Al3AsBi2 in P3m1, No. 156, at the lattice parameters of Al3AsSb2 | DFT (r2SCAN) | mean nearest-neighbor separation: 2.558 Å | average Bi-site bond length (4 nearest neighbors): 2.656 Å